Calculated properties

Compound  Space group  System  Functional  Remark  Result
Pd3In  Pm-3m  r2SCAN structure  DFT (PBEsol)  -  product ρλ of resistivity and mean free path (constant mean free path) 9.72 ×10⁻¹⁶ Ω m²
elementary step IrHCl2* + H* → IrCl2* + H2* on Ir(111)  -  -  harmonic transition-state theory on RPBE//rev-vdW-DF2  only an estimate, as no saddle converged  log10 of the forward rate constant in s⁻¹ (200 °C, per site at unit coverages) 2.5; log10 of the forward rate constant in s⁻¹ (300 °C, per site at unit coverages) 4.9; log10 of the forward rate constant in s⁻¹ (400 °C, per site at unit coverages) 6.5
O–O-preserving pathway for Hf–N cleavage by H2O2(aq) in a Hf(OH)3-NHHf(OH)3 cluster representing the oxidized surface of hafnium nitride  -  explicit solvation by 3 further H2O, 1 mol dm⁻³ etchant, mechanism in which the metal first coordinates the new ligand  ωB97M-V/C-PCM//B3LYP-D4  this method missed its lab check; includes the metal's uptake of water; the metal may hold too few waters; forms with a further bridge, which can be much lower, were left out  Gibbs energy of the reactant complex relative to the separated reactants (25 °C) -189.0 kJ/mol; Gibbs energy of the first transition state relative to the separated reactants (Hf-O forms and H transfer, 25 °C) -110.7 kJ/mol; Gibbs energy of the first intermediate relative to the separated reactants (with the bond whole and a new group other than water on the metal, 25 °C) -195.2 kJ/mol; Gibbs energy of the second intermediate relative to the separated reactants (with the bond whole and a new group other than water on the metal, 25 °C) -182.5 kJ/mol; Gibbs energy of the product complex relative to the separated reactants (25 °C) -281.1 kJ/mol
methyl-terminated amorphous SiO2 with residual OH (2.8 Si-CH3 and 1.4 OH per nm²), a model of SiOCH  -  bis(ethylcyclopentadienyl)ruthenium adsorbed on a full inhibitor layer of benzoic acid (bound by PhCOOH + OH* → C7H5O2* + H2O; 0.7 per nm²), surface cell area 1.45 nm²  transition-state theory on HSE06-D3(BJ)//r2SCAN+rVV10  not checked against measurements; one patch of a glass that a learned potential made; the slab may have a lower form; with estimated vibrations  Arrhenius activation energy of molecular desorption (250 °C) 0.81 eV; log10 of the rate constant of molecular desorption in s⁻¹ (150 °C) 8.6; log10 of the rate constant of molecular desorption in s⁻¹ (250 °C) 10.5; log10 of the rate constant of molecular desorption in s⁻¹ (350 °C) 11.7
a-InGaZnO4  -  O atom (bonded to 2 In and 2 Zn; 3.23 Å from the defect) at interstitial H (charge -1; as a hydroxyl; nearest metals Ga at 2.4 Å, In at 2.5 Å, In at 2.7 Å, In at 2.9 Å and In at 3.1 Å)  DFT (r2SCAN)  not checked against measurements; a learned potential made the glass; metals trap two of the electrons, and in HSE06 such forms are almost never as stable as charge +1; includes a lasting rearrangement of the glass; without the cell's charged background, about 0.2 eV higher per unit of positive charge; with the core hole its sign may differ  initial-state O 1s binding-energy shift (relative to its element's mean in the defect-free film) -0.01 eV; initial-state O 1s binding-energy shift (relative to the same atom without the defect) -0.09 eV
hydroxylated monoclinic HfO2(-111), with 2.3 terminal OH and 2.3 bridging OH per nm²  -  reaction O-H* + HfCl4 → O-HfCl3* + HCl (first ligand exchange), 1.31 nm² cell  ωB97M-V//r2SCAN+rVV10  r2SCAN+rVV10 missed its lab check on barriers; a lower path may exist  transition-state energy (relative to the separated reactants) -1.97 eV; reverse barrier (from an intermediate) 1.28 eV
cubic ZnS  -  zinc vacancy (V_Zn), lowest-energy structure taken separately for each charge  DD-r2SCAN  not checked against measurements  relaxation volume (charge 0) 1.1 Å³; slope of the formation energy with tensile biaxial strain in the (001) plane (charge 0, minimum over orientations) -41 meV/%; slope of the formation energy with tensile biaxial strain in the (001) plane (charge 0, maximum over orientations) 70 meV/%; slope of the formation energy with tensile strain under uniaxial stress along [110] (charge 0, minimum over orientations) -21 meV/%; slope of the formation energy with tensile strain under uniaxial stress along [110] (charge 0, maximum over orientations) 66 meV/%
Al-terminated CsCl-type NiAl(100) with 16.0 O atoms per nm², deposited at random and annealed  -  averaged over 2 independent structures, in-plane cell area 131 Å²  DFT (r2SCAN)  -  mean Al-O bond length between added atoms and the substrate 1.83 Å; mean Ni-O bond length between added atoms and the substrate 2.06 Å